Simulation summary

Al₂MgSe₄ in R3̄m, No. 166 by GGA-PBE -> net moment 0.00 μB/atom
BaBr₄Zn in P4̄2₁c, No. 114 by r²SCAN -> net moment 0.00 μB/atom
K₃LiO₄Si in C2, No. 5 by r²SCAN -> net moment 0.00 μB/atom
Mn₂NbO₆Ti in R3, No. 146 by r²SCAN -> net moment 0.10 μB/atom
CsBa7Ge3Bi in Pm by r2SCAN+rVV10 -> net moment 0.00 μB/atom
Bi₁₁Mg₉PmZn₆ in P1, No. 1 by r²SCAN (remark: 4f moments left out) -> net moment 0.00 μB/atom
LiNiSn in F-43m by r²SCAN -> net moment 0.00 μB/atom
F₈K₂Np in I4/mmm, No. 139 by r²SCAN (remark: the magnetic order is undecided) -> net moment 0.09 μB/atom
Lu₂O₃ (lutetia) in R3̄c, No. 167 by r2SCANh -> net moment 0.00 μB/atom
Cl₂O₁₁Ti₃W₂ in P1, No. 1 by r2SCAN+rVV10 -> net moment 0.00 μB/atom
AuPSr₂ in P2₁/m, No. 11 by r²SCAN -> net moment 0.00 μB/atom
RbTi(CO3)2 in P63/mmc by r2SCAN+rVV10 -> net moment 0.00 μB/atom
GeMn₂Pd₅ in P4/mmm, No. 123 by GGA-PBE -> net moment 0.03 μB/atom
BaCo₄MgO₇ in Imm2, No. 44 by r2SCAN+U -> net moment 0.15 μB/atom
I₇Tl in Pba2, No. 32 by r2SCAN+rVV10 -> net moment 0.00 μB/atom
AgTaO₃ (silver tantalate) in I4/mcm, No. 140 by r²SCAN -> net moment 0.00 μB/atom
Cr₂MnRb₂Te₅ in P3m1, No. 156 by r2SCAN+rVV10 (remark: the magnetic order is undecided) -> net moment 1.10 μB/atom
GaHfNi in P6̄m2, No. 187 by GGA-PBE -> net moment 0.00 μB/atom
CuN₂P in R3̄m, No. 166 by r²SCAN -> net moment 0.00 μB/atom
AsCoS₆ in P6₃, No. 173 by GGA-PBE -> net moment 0.00 μB/atom
arsenopyrite-type RuSbTe by r²SCAN -> net moment 0.00 μB/atom
C₃Co₁₂Zn₄ in P4/mmm, No. 123 by r²SCAN -> net moment 0.34 μB/atom
B₄Ni₃ in Immm, No. 71 by GGA-PBE -> net moment 0.00 μB/atom
AuGd₂O₅Rb in P4/mbm, No. 127 by GGA-PBE -> net moment 0.00 μB/atom
LiAgMnTe2 in Fdd2 by r2SCANh -> net moment 0.00 μB/atom
BaO₄Tm₂ in Cmcm, No. 63 by GGA-PBE (remark: 4f moments left out) -> net moment 0.00 μB/atom
AsCaK in P6₃/mmc, No. 194 by optB86b-vdW -> net moment 0.00 μB/atom
MnRuSbTi in F4̄3m, No. 216 by r²SCAN -> net moment 0.00 μB/atom
RbTlBr4 in I41/a by r2SCAN+rVV10 -> net moment 0.00 μB/atom
ordered Ta₀.₅Nb₀.₅Bi in P4mm, No. 99 by GGA-PBE -> net moment 0.00 μB/atom
S4O7Cl6 in C2 by r2SCAN+D4 -> net moment 0.00 μB/atom
CrMn₂O₆Os in R3, No. 146 by r2SCAN+U -> net moment 1.00 μB/atom